First-principles data

Within PBEsol+DMFT, the (100) face of MnAu6Ag2 in C2/m, no. 12 (film thickness 8.6 Å) is found to have a largest lasting moment of a d shell in the paramagnet of 4.018 μB and a largest instantaneous moment of a d shell of 4.089 μB. Ti3Sn in Pm-3m, no. 221 was studied in TM, where its density of states within about 0.4 eV of the Fermi level equals 1.461 states/eV per atom. Within HSE12, the (100) face of SrO3 in Aea2, no. 41 (film thickness 14.7 Å) is found to have an ionization potential of 5.52 eV. Pt8Sb in I4/mmm, no. 139 was studied in SevenNet-0 (machine-learned potential), where its shear modulus (Hill average) equals 26.22 GPa, its Young's modulus (Hill average) equals 75.62 GPa, its elastic constant C11 equals 262.1 GPa, its elastic constant C12 equals 187.2 GPa, its elastic constant C13 equals 205.9 GPa and its elastic constant C33 equals 235.2 GPa. Within rVV10, a sheet of TiP2S6 in R3 (2 layers) is found to have an ionization potential of 6.49 eV. Within GGA-PBEsol, a (101)-oriented film of MgTi2Ir2 (thickness ≈ 11 Å, indices referred to the ordered cell) is found to have a lattice constant a of 7.424 Å, a lattice constant b of 7.977 Å, a mean distance to the nearest neighbour of 2.567 Å and a height between the outermost atoms of 9.979 Å. Within r²SCAN, Zn4Si3GeO12 in R3, no. 146 is found to have a formation energy of -2.11 eV/atom. Fe10B4GaGe in I422, no. 97 was studied in MVS, where its density of states within about 0.4 eV of the Fermi level equals 0.462 states/eV per atom, its spin polarisation near the Fermi level equals -43.53 % and its largest spin moment on one atom equals 2.683 μB. Within HSE06, tolovkite (IrSbS) in P213 is found to have a theoretical smallest direct gap of 2.352 eV. Within r²SCAN, the (110) face of CoNiCuAl in F-43m, no. 216 (film thickness 7.9 Å) is found to have a magnetic moment of 0.35 μB/atom. Within HSE06, Sr2HgPBi in P-1, no. 2 is found to have a theoretical gap between filled and empty levels of 0.171 eV. Within HSE06, the (110) face of ordered In0.5Al0.5P in I-42d, no. 122 (film thickness 6.0 Å) is found to have a mean distance to the nearest neighbour of 2.378 Å, a distance between the film's outermost nuclei of 4.598 Å and a shortest distance between two atoms of 2.308 Å.